Task: estimate the PBE0-D3(BJ) result for the gas-phase reaction Sn(NiPr2)4 → SnH(NiPr2)3 + iPrN=CMe2 (remark: not checked against measurements).
Answer: ΔH(298 K) of reaction 26.9 kJ mol⁻¹ and reaction entropy at 298 K and 1 bar 243 J/(mol K)

Task: estimate the CCSD(T)//ωB97X-D3(BJ) result for dissociative electron attachment to gas-phase PtI₄ yielding I⁻ and PtI₃ (remark: not checked against measurements).
Answer: thermochemical threshold at 0 K -1.99 eV

Task: estimate the HSE result for zinc replacing silicon (Zn_Si) in α-quartz SiO₂ (charge -1, spin 1/2, about C2 symmetry, nucleus: O with 2 Si at 1.60 to 1.62 Å, 2.59 Å from the atom with the most spin, mean of 2 alike).
Answer: isotropic part of the ¹⁷O hyperfine tensor -5.44 MHz, anisotropic ¹⁷O hyperfine coupling constant b (A∥ = a + 2b) -1.89 MHz, CQ(¹⁷O) -5.27 MHz, quadrupole asymmetry parameter 0.21, Voronoi atomic spin population ρ 0.010 electrons and atomic s spin population ρs (PAW sphere) 0.001 electrons

Task: estimate the CCSD(T)//ωB97X-D3(BJ) result for the electron-induced loss of a singly charged iodine cation from gas-phase GeF₂I₂ leaving neutral GeF₂I and 2 free electrons (remark: not checked against measurements).
Answer: thermochemical threshold at 0 K 12.80 eV

Task: estimate the r2SCAN on HSE06 geometries result for sulfur replacing oxygen (S_O) in bixbyite In₂O₃ (charge +3, spin 1/2, about C1 symmetry, nucleus: In with 4 O at 2.04 to 2.11 Å and 1 S at 2.51 Å, 2.51 Å from the atom with the most spin) (remark: this charge is never the stable one; the isotropic part lacks core polarization).
Answer: A_iso(¹¹⁵In) -87.3 MHz and b(¹¹⁵In) (A∥ = a + 2b) 12.6 MHz

Q: What does rev-vdW-DF2 give for the (110) surface of RuAl (Pm-3m) (remark: not checked against measurements)?
A: The electron work function is 4.92 eV.

Task: estimate the r2SCAN ΔSCF result for chlorine replacing oxygen (Cl_O) in m-ZrO₂ (charge +1, on the O site with 3 Zr at 2.05 to 2.16 Å, atom: O with 4 Zr at 2.05 to 2.29 Å, 4.4 Å from the defect) (remark: such values missed their lab check).
Answer: O 1s XPS chemical shift vs. the equivalent site in the defect-free crystal 0.56 eV, O 1s BE shift referenced to the mean over O sites in the pristine host 0.78 eV, O 1s BE shift due to initial-state effects, relative to the same lattice site in the pristine bulk 0.50 eV and final-state contribution to the O 1s core-level shift relative to the same site in the perfect crystal 0.06 eV

Q: What does r2SCAN+rVV10//rev-vdW-DF2 give for the reaction TaI* + H* → Ta* + HI* on N-terminated ε-TaN(10-11) (remark: this method puts whole depositions too far uphill)?
A: The surface reaction energy ΔE, each adsorbate in its own cell is 3.03 eV.

Task: estimate the r²SCAN result for gold replacing gallium (Au_Ga) in indium gallium zinc oxide (InGaZnO₄) (#10) (cation-ordered structure, lowest-energy configuration for each charge state) (remark: not checked against measurements).
Answer: Ω_rel at q = 0 8.6 Å3, biaxial strain coefficient of the formation energy, (001) plane, tensile strain positive, charge state q = 0 -146 meV/% and dE_f/dε (uniaxial stress ∥ [100], tensile ε > 0, q = 0) 6 meV/%

Q: What does RPBE give for atomic O adsorbed on the clean TaC(100) surface (0.78/nm² coverage) (remark: the same calculation in r2SCAN+rVV10 missed its lab check; a bond of the surface opens)?
A: The energy of adsorption, negative when adsorption is favorable is -5.90 eV and the adsorption energy E_ads, with ½ E(O₂) as the adsorbate reference is -3.00 eV.

Task: estimate the PBEsol ΔSCF on r2SCAN+rVV10 geometries result for a surface O atom (bonded to 2 W; 2.2 Å below the surface's top heavy atom; one of 8 alike) of pristine monoclinic WO₃(001) (remark: its lab check passed, but had no case like this).
Answer: O 1s BE (vs. E_vac, one-point calibration to experiment) 537.09 eV and oxygen 1s core-electron binding energy shift (ΔCEBE) from the same level in the substrate 0.11 eV

Q: What does LDA give for wurtzite GaN doped with 33.3% In on the cation sites ((0001) film, equibiaxial strain -1%, one SQS realization, cell contents Ga₃₂In₁₆N₄₈) (remark: the same calculation in r2SCAN+rVV10 missed its lab check)?
A: The high-frequency dielectric constant perpendicular to the c axis is 6.45 and the ion-clamped dielectric constant parallel to c is 6.74.

Task: estimate the HSE result for an O vacancy with added 2 F near the interface of HfO2/SiO2 on Si0.75Ge0.25(001) strained to Si (in amorphous SiO₂, 0.1 Å from interface 1, where SiO₂ meets the top (001) surface of Si₀.₇₅Ge₀.₂₅) (remark: one site in one model; not checked against measurements).
Answer: energy required to remove 2 F as free atoms, with the charge staying at 0 9.31 eV, binding energy (positive if bound) relative to 2 free F atoms (Fermi level at the VBM of Si0.75Ge0.25) 9.31 eV, binding energy (positive if bound) relative to 2 free F atoms (Fermi level at mid-gap of Si0.75Ge0.25) 9.31 eV and binding energy (positive if bound) relative to 2 free F atoms (Fermi level at the CBM of Si0.75Ge0.25) 9.31 eV

Task: estimate the optB88-vdW//rev-vdW-DF2 result for ethylcyclopentadienyl adsorbates on molybdenum (110) (surface cell area 1.75 nm²) (remark: not checked against measurements).
Answer: average formation energy per adsorbate at a coverage of 4.0 nm⁻², relative to gas-phase CH₄ and H₂ 5.61 eV

Task: estimate the r2SCAN-D4//ωB97X-D3(BJ) result for the gas-phase dissociative ionization e⁻ + SnMeEt → SnMe + C2H5⁺ + 2 e⁻ (remark: not checked against measurements).
Answer: thermochemical threshold at 0 K 10.22 eV

Q: What does PBE0-D3(BJ)/SMD//B3LYP-D4 give for Si–O scission in SiO₂ by F⁻(aq) with NH₄⁺(aq) (cluster model: SiF₃-OSiH₃) (explicit solvation by 3 extra waters, 1 molar etchant in preassociated form, associative channel) (remark: this method missed its lab check)?
A: The ΔG‡ of TS4 (Si–O bond scission) measured from the separated reactants at 25 °C is 6.4 kJ mol⁻¹ and the relative free energy of the product complex (PC) at 25 °C, with the sum of the isolated reactants set to zero is -15.7 kJ mol⁻¹.

Q: What does RPBE on r2SCAN+rVV10 geometries give for one Mn atom on free-standing monolayer 1T-SnS2 with two S vacancies, one in each face and as close as they can be (remark: the same calculation in r2SCAN+rVV10 missed its lab check)?
A: The energy of the transition state for crossing the sheet, with the free atom as zero is -1.65 eV and the transition-state energy for passing through the sheet, relative to an adatom on the pristine sheet is 1.18 eV.

Task: estimate the r²SCAN result for an O atom (bonded to 2 In, 1 Ga and 1 Zn at 1.93 to 2.16 Å) (the lower in coupling of 2 such) in a-In–Ga–Zn–O with cation ratio In:Ga:Zn = 2:1:1 (pristine structure from quench run 2) (remark: such values missed their lab check; a learned potential made the glass).
Answer: NQCC C_Q for ¹⁷O -2.35 MHz and η (EFG) 0.17

Task: estimate the r2SCAN+rVV10 result for wurtzite AlN alloyed with Mg and Zr at 8.33% and 8.33% of the cation sites, respectively ((0001) film, equibiaxial strain +2%, one SQS realization, cell contents Al₄₀Mg₄Zr₄N₄₈) (remark: not checked against measurements).
Answer: static dielectric constant perpendicular to c at fixed strain 8.93 and c-axis static dielectric constant, strain-clamped 11.93

Q: What does PBE0-D3(BJ)//ωB97X-D3(BJ) give for the gas-phase dissociative ionization e⁻ + RuCp(dmpd) → RuCp⁺ + dmpd + 2 e⁻ (dmpd: 2,4-dimethylpentadienyl) (remark: not checked against measurements)?
A: The thermochemical threshold at 0 K is 10.78 eV.

Q: What does r2SCAN+rVV10 give for a free-standing (-101) slab of monoclinic (P21/c) Hf₀.₅Zr₀.₅O₂ with 8 cation layers (alternating Hf/Zr layers, 2 substitution(s) of 2 F for one O per 35 Å² cell on each side) (remark: not checked against measurements)?
A: The average Bader charge on the cations of cation plane 1, counting inwards from the surface (mean of the two sides) is 2.72 e, the average Bader charge on the cations of cation plane 2, counting inwards from the surface (mean of the two sides) is 2.67 e, the average Bader charge on the cations of cation plane 3, counting inwards from the surface (mean of the two sides) is 2.66 e and the average Bader charge on the cations of cation plane 4, counting inwards from the surface (mean of the two sides) is 2.66 e.

Q: What does r²SCAN give for an O atom (bonded to 2 Ga and 1 Zn; 2.50 Å from the defect) at an O vacancy holding two H (charge 0; as two H on metals; the missing O was bonded to 2 In and 1 Ga; nearest metals In at 1.8 Å, Ga at 1.8 Å, In at 2.3 Å, Ga at 3.1 Å and Ga at 3.2 Å) in a-In–Ga–Zn–O with cation ratio In:Ga:Zn = 1:3:2 (remark: not checked against measurements; a learned potential made the glass; with the core hole its sign may differ)?
A: The initial-state contribution to the O 1s binding energy shift from the average over O atoms in the defect-free film is 0.26 eV and the initial-state ΔBE(O 1s) vs. the same atom without the defect is -0.08 eV.

Task: estimate the r2SCAN+rVV10 result for (0001)-oriented wurtzite Al₀.₆₇Sc₀.₃₃N between shorted (001)-oriented platinum electrodes (8 cation planes thick, ordered alloy with zigzag chains of the rarer cation, fcc Pt strained to fit the film, abrupt single-domain model, at the interface that the polarization points away from) (remark: not checked against measurements; the electrode is strained by up to 5.8%).
Answer: areal density of contacts between aluminum in the film and platinum in the electrode 7.2 per nm², smallest interatomic separation between film-side Al and electrode-side Pt 2.80 Å and mean interfacial bond length between film Al and electrode Pt 2.88 Å

Q: What does HSE06 on r2SCAN+rVV10 geometries give for non-polar orthorhombic (Pbcn) HfO2 with Zr on 75% of the cation sites, with the dopants filling adjacent cation planes in turn, normal to the polar phase's a axis (stress-free, Zr24Hf8O64 cell) (remark: not checked against measurements)?
A: The relative energy with respect to the ferroelectric Pca2_1 phase is 31.6 meV per formula unit.